Simulation summary

- Tb₂Fe₁₇C [C2/m], (100) slab: r2SCAN surface energy γ 2.2 J m-2
- TiFe₃Si₂ [P3̄m1], (101̄3) slab, nonmagnetic calculation: r2SCAN surface energy γ 2.8 J m-2
- Sc₄BeB₃O₂ [P6̄m2], (101̄4) slab: r2SCAN surface energy γ 1.8 J m-2
- CuAlTe₂ [I4̄2d], (112) slab: r2SCAN (remark: may be polar) surface energy γ 0.5 J m-2